{"formula": "gaseous IrOBr⁺", "case": "doublet, cation of: bromooxoiridium", "xc": "ωB97X-D3(BJ)", "r(Ir-O) [Å]": 1.625, "r(Ir-Br) [Å]": 2.243, "θ(Br–Ir–O) [deg]": 138}
{"formula": "gaseous Ir(OAc)3⁺", "case": "doublet, cation of: tris(acetato)iridium", "xc": "ωB97X-D3(BJ)", "r(Ir-O) (center to ligand) [Å]": 2.019, "smallest angle between two Ir–O bonds at the same Ir atom [deg]": 64, "largest O–Ir–O bond angle [deg]": 168}